Simulation summary

Formula	Symmetry	Theory	Remark	K_0 [GPa]
Nb3Mo5	P-4m2	PET-OMAD-S (machine-learned potential)	-	218
GaZnY	P6_3mc	PET-OMAD-S (machine-learned potential)	-	76
Ni3MnLu2Ge4	C222	SevenNet-0 (machine-learned potential)	-	117
Al3CuTa2	R-3m	EAM (force field)	doubtful: it relaxed to a cell whose proportions differ from the given one's by over 8%	116
CuW2Ta3	P4/mmm	SevenNet-l3i5 (machine-learned potential)	-	221
Al2SeS	P2/m	BLYP+D3(BJ)	-	42
SnGeBi2S5	R3m	r2SCAN+rVV10	-	32
Ga4InCuSe8	P-42m	PET-OMAD-S (machine-learned potential)	-	40
CrV2Ti	P4/mmm	MACE-MPA-0 (machine-learned potential)	doubtful: the cell is unstable against strain in DFT	140
Hg5S2Se2Te	Imm2	PBEsol	-	52
rock-salt SnP	Fm-3m	r2SCAN	-	82
CuRh2Si2	P4/mbm	PBEsol	-	218